Within ωB97M-V//r2SCAN+rVV10, HCl at the β-Si3N4(0001) surface with Cl and NH densities of 6.0 and 6.0 per nm² (molecular adsorption, coverage 0.67 nm⁻²) (remark: not checked against measurements) is found to have an adsorption energy (negative if bound) of -0.16 eV.
Within rev-vdW-DF2, the elementary step Ni(cyclo[C(CHCH3)CHCHCHCH])* → Ni* + cyclo[C(CHCH3)CHCHCHCH]* over NiAl(110) with mixed Al/Ni termination (remark: this method puts whole depositions too far uphill) is found to have a reaction energy (each species adsorbed separately) of 1.04 eV.